DFT results

| Crystal | Case | Theory | Remark | Activation energy from the adsorbed state [eV] | ETS (relative to separated reactants) [eV] | Reverse barrier height [eV] |
|---|---|---|---|---|---|---|
| α-quartz SiO2(0001) slab at a geminal hydroxyl coverage of 9.7 OH/nm² | etch step (*O)2SiF2 + HBr(g) → (*O)SiBrF2 + *OH (HBr breaking the Si-O back bond), simulation cell of 1.44 nm² | HSE06-D3(BJ)//r²SCAN+rVV10 | r2SCAN+rVV10 missed its lab check on barriers | 1.77 | 1.24 | 0.58 |